{"formula": "exchange reaction Nb(CH₃)₂F₃(g) + Al(CH₃)₃(g) → Nb(CH₃)₃F₂(g) + Al(CH₃)₂F(g)", "xc": "ωB97X-D3(BJ)", "r_Nb–C (new bond in product 1) [angstrom]": 2.13, "Mayer bond order of the new Nb-C bond in the first product": 1.11, "Hirshfeld charge q(Nb) in the first product [e]": 0.90, "d(Al–F) of the new bond in the second product [angstrom]": 1.67, "Mayer bond order of the new Al-F bond in the second product": 1.06, "Hirshfeld atomic charge of Al in the second reaction product [e]": 0.65}
{"formula": "gas-phase reaction Nb(CH₃)₃Cl₂ + HCOOH → Nb(HCOO)(CH₃)₂Cl₂ + CH₄", "xc": "ωB97X-D3(BJ)", "Nb–C bond distance (reacting bond, first reactant) [angstrom]": 2.13, "MBO of the reacting Nb–C bond in reactant 1": 1.13, "q_Hirshfeld(Nb) in the first reactant [e]": 0.79, "length of the reacting H–O bond in the second reactant [angstrom]": 0.97, "Mayer bond order of the reacting H-O bond in the second reactant": 0.95}
{"formula": "gas-phase protonolysis TS for Nb(CH₃)₃Cl₂ + N₂H₄ → Nb(NH₂NH)(CH₃)₂Cl₂ + CH₄", "case": "singlet reaction channel", "xc": "ωB97X-D3(BJ)", "d(Nb–C) of the breaking bond [angstrom]": 2.40, "MBO(Nb–C) for the breaking bond": 0.69, "d(H–N) of the breaking bond [angstrom]": 1.24, "MBO(H–N) for the breaking bond": 0.41, "d(Nb–N) of the forming bond [angstrom]": 2.18, "Mayer bond order of the forming Nb-N bond": 1.00}